DFT results

MgLa2Zn (Fm-3m), neutral Mg-on-La antisite, 32-atom cell | HSE06 hybrid DFT | near-Fermi-level density of states (DOS, window half-width ≈ 0.4 eV): 0.794 states/eV per atom
orthorhombic SrAl2Te4 (Cccm, orthorhombic), neutral point defect V_{Te} (site 2 of 2), calculated in a cell of 28 atoms | r2SCAN meta-GGA | mean outward displacement of first-shell atoms from the defect site: -0.165 angstrom | maximum host-atom displacement: 0.337 angstrom
MgFeF4 (C2/c), (001) surface, 3.6 Å film | r2SCAN meta-GGA | avg. NN distance r_NN: 1.945 angstrom | film thickness measured between the outermost atomic centers: 2.470 angstrom | minimum atomic pair distance r_min: 1.916 angstrom
(010) monoclinic Y2RhSi2 surface (C2/m, monoclinic), thickness t = 4.2 Å | r2SCAN+D3(BJ) | near-Fermi-level density of states (DOS, window half-width ≈ 0.2 eV): 0.741 states/eV per atom
Sn3Ge2 (I-4m2), neutral Sn vacancy (site 1 of 3), 30-atom cell, Sn-rich | r2SCAN+D3(BJ) (remark: doubtful: it includes the strain energy of another functional's geometry) | E_form: 2.23 eV
rhombohedral As3Se2 (R-3m, rhombohedral), neutral point defect V_{Se}, 35-atom simulation cell, As-rich chemical potentials | r2SCAN+D3(BJ) | E_form: -0.10 eV
(100) tetragonal cesium silver bismuth chloride surface (I4/m, tetragonal), thickness t = 11.3 Å | DFT (PBEsol) | CBM depth below vacuum: 4.20 eV
(001) orthorhombic BaMgS2 surface (Pmmn, orthorhombic), thickness t = 9.4 Å | r2SCAN meta-GGA | surface formation energy: 0.43 J m-2
(100) CuAl2-type dichromium boride surface, thickness t = 10.2 Å | PET-OMat-S (machine-learned potential) | surface formation energy: 4.12 J m-2
PdHg (P213) | BLYP (remark: doubtful: it includes the strain energy of another functional's geometry) | formation energy from the elements: -0.10 eV/atom; vs measured: PdHg (P4/mmm): formation enthalpy = -11.3 kcal/mol
(100) orthorhombic BaLaNO surface (Pca21, orthorhombic), thickness t = 11.1 Å | r2SCAN meta-GGA | surface formation energy: 0.65 J m-2
TiNb2Mo (Fm-3m) | DFT (PBEsol) | volume: 16.5 A^3/atom